Calculated properties

DFT (r2SCAN) run on Y2Ag2ZrSnS8 [C2/m] finished: volume = 23.8 Å³/atom
hybrid DFT (HSE06) run on trigonal NaBaLaBr6 [P3, #143], (0001)-plane biaxial strain: +0.5% finished: theoretical band gap = 5.17 eV